First-principles data

Within transition-state theory on r2SCAN+rVV10, the reaction [C6H6N]* + HfCl4 → Cl* + [C6H6N]HfCl3 at a full inhibitor layer of aniline (bound by aniline + OH* → C6H6N* + H2O; 4.2 per nm²) on Cu2O(100) with 5.6 bridging OH per 100 Å² (model for the native oxide on copper) (1.43 nm² cell, gas at 10 Pa) (remark: not checked against measurements; from a constrained structure, not a true saddle; in the adsorbed product the ligand only bridges to the surface; with estimated vibrations) is found to have a lg(k_rev/s⁻¹), T = 250 °C of 8.2.